Computed values

| Compound | Space group | System | Functional | Remark | Result |
|---|---|---|---|---|---|
| wurtzite SiC | - | sheared by +3.38% between the [0001] and [1-100] axes | EDIP (force field) | - | strain energy E_s 5.227 meV per atom; τ_shear 4.733 GPa |
| 2H-GaP | - | +3% (0001) biaxial strain, out-of-plane dimension fixed | PBE+D2 | - | strain energy E_s 22.79 meV per atom; half-trace of the in-plane stress tensor (compression negative) 5.689 GPa |
| rhombohedral LiVF3 | #148 | -4.5% (0001) biaxial strain, out-of-plane dimension fixed | PBEsol | doubtful | strain energy E_s 18.54 meV per atom |
| orthorhombic ordered NiGe0.5Si0.5 | #26 | sheared by +6.75% between the [010] and [001] axes | PET-MAD-S 1.6 (machine-learned potential) | - | strain energy E_s 22.48 meV per atom; τ_shear 8.326 GPa |
| tetragonal ordered Cd2Sn0.5Si0.5O4 | #82 | [001] axis strained uniaxially by -1.5% | PBE | - | strain energy E_s 0.583 meV per atom; tension-positive uniaxial stress -0.803 GPa |
| monoclinic ordered Ge0.25Si0.75O2 | #12 | +3% (100) biaxial strain | PET-MAD-S 1.6 (machine-learned potential) | - | strain energy E_s 25.14 meV per atom; half-trace of the in-plane stress tensor (compression negative) 16.13 GPa |
| rock-salt SnTe | #225 | +2.25% (0001) biaxial strain, out-of-plane dimension fixed | PBE | - | strain energy E_s 7.711 meV per atom; half-trace of the in-plane stress tensor (compression negative) 1.673 GPa |
| trigonal ScMn2Sb2 | #164 | +2.4% (0001) biaxial strain, out-of-plane dimension fixed | PBEsol | doubtful | strain energy E_s 10.91 meV per atom |
| orthorhombic Ta2O5 | #25 | +3% (001) biaxial strain, out-of-plane dimension fixed | SevenNet-0 (machine-learned potential) | doubtful | strain energy E_s 34.44 meV per atom; half-trace of the in-plane stress tensor (compression negative) 13.41 GPa |
| delta′-Ti2N | #141 | -1.5% (001) biaxial strain | GFN1-xTB (tight binding) | - | strain energy E_s 3.724 meV per atom; half-trace of the in-plane stress tensor (compression negative) -3.579 GPa |
| alpha-LiAlO2 | - | +1.2% (0001) biaxial strain | PET-MAD-S 1.6 (machine-learned potential) | - | strain energy E_s 3.518 meV per atom; half-trace of the in-plane stress tensor (compression negative) 5.772 GPa |
| trigonal SnSi2CGe2 | #156 | [0001] axis strained uniaxially by -1% | PET-OMat-S (machine-learned potential) | - | strain energy E_s 0.692 meV per atom; tension-positive uniaxial stress -1.134 GPa |
| monoclinic ordered Mg0.5Zn0.5WO4 | #3 | +1% (001) biaxial strain | MACE-MPA-0 (machine-learned potential) | - | strain energy E_s 1.561 meV per atom; half-trace of the in-plane stress tensor (compression negative) 2.071 GPa |
| open-framework Si (Si24) | - | -1.5% (100) biaxial strain | spline MEAM (force field) | - | strain energy E_s 7.240 meV per atom; half-trace of the in-plane stress tensor (compression negative) -3.710 GPa |
| cubic BaSrZrSnO6 | #216 | -2% (001) biaxial strain | PET-MAD-S 1.6 (machine-learned potential) | - | strain energy E_s 13.50 meV per atom; half-trace of the in-plane stress tensor (compression negative) -7.936 GPa |
| Fe2Co3Pt3 | P-4m2 | -1.2% uniaxial strain along [001] | EAM (force field) | - | strain energy E_s 0.364 meV per atom; tension-positive uniaxial stress -0.754 GPa |